First-principles data

1. α-cristobalite SiO₂(101) surface with 4.9 single silanol groups per nm², band of the Si-O stretch of OH bonded to Hf and Si (one mode per cell) at the reacting site before the step O-HfCl3* + Me2NNH2 → O-HfCl2(NHNMe2)* + HCl (earlier: HfCl4 binds at O-H and loses Cl as HCl), 1.6 nm² per periodic cell: r²SCAN+rVV10 (remark: not checked against measurements; less sure, as it couples to atoms that were held) per-cell infrared absorption intensity for light polarized normal to the surface 28 km/mol